Computed values

| Formula | Symmetry | System | Method | Remark | Result |
|---|---|---|---|---|---|
| Ag5Pt4 | I4/mmm | Zn substituting for Pt (ZnPt), on 1 of 12 sublattice sites | r2SCAN-L | - | average DOS within approximately ±0.4 eV of the Fermi level 0.505 states/eV per atom |
| Ti4C2AsP | P-6m2 | (11-20) surface, 7.8 Å film | HSE | - | work function φ 4.26 eV |
| BeZn3SeTe3 | Cm | (010) surface, 6.2 Å film | SevenNet-l3i5 (machine-learned potential) | - | γ_surf 0.22 J/m2 |
| CoFe6NiPt2(110) | P4mm | thickness t = 3.8 Å | HSEsol | - | average DOS within approximately ±0.2 eV of the Fermi level 0.255 states/eV per atom; spin polarization near the Fermi level -22.33 %; maximum spin magnetic moment on a single atom 3.590 Bohr magnetons |
| MgGaAlSe2STe | P1 | - | GGA-PBEsol | - | formation enthalpy -0.80 eV atom⁻¹ |
| Ca2Cu4Zn3Al | P-4m2 | neutral Cu-on-Zn antisite (4-fold site), 30-atom cell, from the pure elements | optPBE-vdW | doubtful: it includes the strain energy of another functional's geometry | E_form 0.22 eV |
| MoNiRuW | Pmmm | neutral Ni antisite on the W site (NiW), 32 atoms/cell | HSE | - | average DOS within approximately ±0.4 eV of the Fermi level 0.487 states/eV per atom |
| ordered MnAlSi0.5Ge0.5 | Imma | - | PET-OMat-S (machine-learned potential) | - | volume per atom 14.4 Å^3/atom |